Simulation summary

[r2SCAN-D4/SMD//B3LYP-D4] Si-Si bond cleavage in the anion Si(OH)3-SiH2BH3⁻ by HF2⁻ in aqueous solution (B-doped Si cluster model), plus 3 explicit H2O, etchant conc. 1 M, proceeding associatively (remark: this method missed its lab check; continuum solvation is poor at so high a charge): Gibbs free energy of activation ΔG‡ at 25 °C for the greatest climb from the reactants or any previously reached minimum = 114.2 kJ mol⁻¹, decadic logarithm of the Eyring–Polanyi rate per bond in s⁻¹ at 25 °C with etchant at 1 mol dm⁻³ = -7.2
[LC-ωPBE-D3(BJ)/SMD//B3LYP-D4] aqueous cleavage of the Si-H bond of Si-H at a corner of a ten-atom cage cut from silicon and capped with H, as on a (111) face (a cluster model of silicon) by OH⁻ with N(CH3)4⁺, 3 additional explicit water molecules, 1 M preassociated etchant, associative pathway (remark: this method missed its lab check): Gibbs free energy of activation ΔG‡ at 25 °C for the greatest climb from the reactants or any previously reached minimum = 76.9 kJ mol⁻¹, log10 of the per-bond transition state theory rate in s⁻¹ at 25 °C with 1 M preformed etchant complex = -0.7
[LC-ωPBE-D3(BJ)/SMD//B3LYP-D4] the aqueous cleavage of the Ge-H bond of GeH(SiH3)2-H (a cluster model of SiGe) by water (helped by H3PO4), 3 further explicit waters, etchant at 1 mol/L, direct path with no adduct (remark: this method missed its lab check; ωB97M-V's barriers for Ge and SiGe are far above those from measured etch rates): Gibbs free energy of activation ΔG‡ at 25 °C for the greatest climb from the reactants or any previously reached minimum = 151.8 kJ mol⁻¹, decadic logarithm of the Eyring–Polanyi rate per bond in s⁻¹ at 25 °C with etchant at 1 mol dm⁻³ = -13.8
[ωB97M-V/SMD//B3LYP-D4] Si nitride Si-N bond cleavage by H2F3⁻ (Si(NH2)2(OH)-NH2 cluster, aqueous phase), plus 3 explicit H2O, etchant conc. 1 M, proceeding associatively (remark: this method missed its lab check; ωB97M-V's Si-N barriers are far below those from measured etch rates): ΔG‡(25 °C, largest rise from reactants or any earlier minimum, incl. off-path) = 26.4 kJ mol⁻¹, decadic logarithm of the Eyring–Polanyi rate per bond in s⁻¹ at 25 °C with etchant at 1 mol dm⁻³ = 8.2